DFT results

According to HSE06@PBE, GeSn5N8 (F-43m) (+3% uniaxial strain along [001]) has a calculated Eg^dir of 1.202 eV.
According to DFT-PBE, O₄SnZr (No. 115) has a ΔHf of -2.45 eV per atom.
At the DFT-PBE level, tausonite (strontium titanium trioxide) shows an isotropic Poisson ratio (VRH) of 0.235, a polycrystalline longitudinal sound velocity of 7.944 km s⁻¹, a polycrystalline transverse sound velocity of 4.673 km s⁻¹ and a ΘD (elastic) of 669.0 K. Experimentally, SrTiO3 (Pm-3m) has a Poisson's ratio of 0.226 (perovskite, 298 K, Hill average of single-crystal elastic constants, ultrasonic pulse), a longitudinal speed of sound of 8.03 km/s (perovskite structure, polycrystal), a transverse speed of sound of 4.778 km/s (perovskite, cubic, 298 K, Hill average of single-crystal constants, ultrasonic pulse) and a Debye temperature of 689.6 K (perovskite, cubic, 298 K, from elastic constants, Hill average of single-crystal constants, ultrasonic pulse).
At the DFT-PBEsol level, B₄Co₃LaO₁₂ (No. 155) shows a volume per atom of 9.2 Å³ per atom.
According to DFT (r2SCAN), Cs2VCl3Br3 (R3m) (at 3 GPa) has a volume per atom of 28.0 Å³ per atom.
According to DFT-PBE, FeNiO₆Sr₂ (No. 123) (remark: doubtful) has a spin polarisation near the Fermi level of -40.91 %.
At the HSE06@PBE level, Al₂BiO₈P (No. 16) shows a calculated Eg^dir of 3.328 eV.
At the DFT-PBEsol level, AsGa₄P₃ (No. 38) (+0.75% uniaxial deformation along [100]) (remark: without LO-TO splitting) shows a highest phonon wavenumber at q = 0 (without LO–TO splitting) of 355 cm^-1.
According to HSE03, diamond cubic Si (Fd-3m) has a calculated bandgap of 1.04 eV. Experimentally, it has a band gap of 1.1 eV (bulk).
At the mBJ level, O₃ScY (No. 161) (-0.75% uniaxial deformation along [0001]) (remark: doubtful) shows a hole conductivity effective mass (directional harmonic mean) of 2.259 mₑ.
According to GLLB-SC, AgCl₆Cs₂Y (No. 225) has a calculated Eg^dir of 6.866 eV.
At the DFT (r2SCAN) level, a sheet of VSSe (+1% biaxial strain in its plane) (remark: doubtful) shows an E_vac − E_VBM of 6.18 eV.